crystal  space group  case  method  remark  highest optical phonon frequency at Γ [cm-1]
Pb2In2STe4  R3m  on the lattice of Pb2Bi2STe4  rVV10  without LO-TO splitting  182